Computed values

Compound	Space group	Functional	Result
Ta$_4$WS$_8$	P6$_3$/mmc	r2SCAN	d$_{NN}$(Ta–S) 2.44 Å; d$_{NN}$(W–S) 2.45 Å
CaIr2Ga2	P4/nmm	r2SCAN	d$_{NN}$(Ir–Ga) 2.47 Å; d$_{NN}$(Ca–Ga) 3.20 Å
Lu5Tl3	P63/mcm	r2SCAN	d$_{NN}$(Lu–Tl) 3.06 Å
LiMnHP2O7	P-1	r2SCAN+U	d$_{NN}$(H–O) 1.03 Å; d$_{NN}$(P–O) 1.50 Å; d$_{NN}$(Li–O) 1.98 Å; d$_{NN}$(Mn–O) 2.09 Å